Computed values

Crystal & Symmetry & Functional & Remark & Result \\
\hline
Sc2Co3RhSn2 & Fmmm, no. 69 & PBEsol & - & mixing enthalpy with respect to P4/mmm ScCo2Sn and P4/mmm ScRh2Sn 16.93 meV atom⁻¹; Poisson's ratio (Voigt–Reuss–Hill average) 0.328; aggregate compressional wave velocity VP 5.241 km/s; polycrystalline shear wave velocity 2.652 km/s; elastic Debye temperature θD 359.3 K \\
ScCoRhSn & Pmmm, no. 47 & WC & doubtful: it includes the strain energy of another functional's geometry & mixing enthalpy with respect to P4/mmm ScCo2Sn and P4/mmm ScRh2Sn 21.26 meV atom⁻¹ \\